Simulation summary

## O1 Se1 Ta1 (Cmmm, No. 65)
DFT-LDA results
DOS near E$_{F}$ (about ±0.2 eV): 0.493 states/eV per atom

## Li1 Na1 Ni2 O4 (C2/m, No. 12), +1% biaxial strain in the (001) plane
DFT (PBE) results
magnetic moment: 0.25 Bohr magnetons per atom

## F6 Fe1 Ni1 Tl1 (C2/c, No. 15)
PBE+U results
volume per atom: 15.8 Å^3/atom

## Al4 As3 P1 (Cm, No. 8), -1.5% biaxial strain in the (001) plane
GLLB-SC results
direction-averaged hole mass m$_{h}$ (harmonic mean): 0.420 mₑ